Ca2Ti7O16 (R-3); r2SCAN meta-GGA; 298 K rms displacement ⟨u_c²⟩^(1/2) of calcium atoms: 0.071 Å; 298 K rms displacement ⟨u_⊥c²⟩^(1/2) of calcium atoms: 0.076 Å; 298 K rms displacement ⟨u_c²⟩^(1/2) of titanium atoms: 0.067 Å; 298 K rms displacement ⟨u_⊥c²⟩^(1/2) of titanium atoms: 0.066 Å; 298 K rms displacement ⟨u_c²⟩^(1/2) of oxygen atoms: 0.071 Å; 298 K rms displacement ⟨u_⊥c²⟩^(1/2) of oxygen atoms: 0.073 Å
CoGaCrO4 (P4122), at 600 K; r²SCAN+U; κL,a: 11 W m-1 K-1; b-direction phonon thermal conductivity kph: 11 W m-1 K-1; κ_lat (c axis): 12 W m-1 K-1